ordered Hf0.5Zr0.5O2 in Pc, No. 7, substitutional F impurity at the O site neighboring a substitutional F impurity at the O site, polar orthorhombic phase, Hf and Zr in alternate (001) planes, charge -1, spin 1/2, on the O site with 1 Hf and 2 Zr at a mean 2.11 Å and the O site with 1 Hf and 2 Zr at a mean 2.11 Å, about C1 symmetry, nucleus: Zr with 6 O at 2.09 to 2.55 Å and 1 F at 2.14 Å, 3.31 Å from the atom with the most spin by HSE06 (remark: this charge is never the stable one) -> net spin on the atom (in its Voronoi cell) 0.154 electrons, net s spin on the atom (in its PAW sphere) 0.016 electrons, net p spin on the atom (in its PAW sphere) 0.003 electrons, net d spin on the atom (in its PAW sphere) 0.082 electrons, net f spin on the atom (in its PAW sphere) 0.001 electrons
monoclinic HfO2 in P21/c, Mg on Hf's site next to interstitial Cu, charge +2, spin 1/2, about C1 symmetry, nucleus: Hf with 7 O at 2.06 to 2.18 Å, 2.17 Å from the atom with the most spin by r2SCAN on HSE06 geometries -> net spin on the atom (in its Voronoi cell) -0.012 electrons
4H-SiC in P63mc, Cl on C's site next to vanadium (V, which isn't a vacancy) on Si's site, 4H polytype, charge +1, spin 3/2, on the quasi-cubic site of C and the quasi-cubic site of Si, about Cs symmetry, nucleus: V with 4 C at 1.98 to 2.43 Å and 1 Cl at 2.35 Å, part of the defect and with the most spin by PBEsol on HSE06 geometries -> net spin on the atom (in its Voronoi cell) 1.600 electrons
elemental silicon-I, substitutional Ga neighboring substitutional Te, charge 0, spin 1/2, about C3v symmetry, nucleus: Si with 4 Si at 2.35 to 2.36 Å, 3.65 Å from the atom with the most spin, mean of 6 alike by r2SCAN on HSE06 geometries (remark: the cell is far too small for this state; sensitive to the k-mesh) -> net spin on the atom (in its Voronoi cell) 0.011 electrons
cubic gallium monoarsenide, substitutional Ti impurity at the Ga site, charge 0, spin 1/2, about D2d symmetry, nucleus: Ga with 4 As at 2.45 to 2.46 Å, 4.04 Å from the atom with the most spin, mean of 8 alike by r2SCAN on HSE06 geometries -> net spin on the atom (in its Voronoi cell) 0.009 electrons
rutile tin(IV) oxide, substitutional F impurity at the O site neighboring a substitutional Zn impurity at the Sn site, charge 0, spin 1/2, about Cs symmetry, nucleus: Sn with 6 O at 2.06 to 2.07 Å, 4.81 Å from the atom with the most spin, mean of 2 alike by HSE06 -> net spin on the atom (in its Voronoi cell) 0.000 electrons
hexagonal La2O3 in P-3m1, Ge on La's site, charge 0, spin 1/2, about C3v symmetry, nucleus: La with 7 O at 2.34 to 2.78 Å, 6.65 Å from the atom with the most spin by PBEsol on HSE06 geometries (remark: this charge is never the stable one) -> net spin on the atom (in its Voronoi cell) 0.001 electrons
zinc-blende Si0.5Ge0.5, substitutional Fe impurity at the Si site, an ordered alloy, charge -2, spin 2, about Td symmetry, nucleus: Ge with 3 Si at 2.38 to 2.39 Å and 1 Fe at 2.43 Å, 2.43 Å from the atom with the most spin, mean of 4 alike by PBEsol on HSE06 geometries (remark: a mean over unlike nuclei or directions) -> net spin on the atom (in its Voronoi cell) 0.077 electrons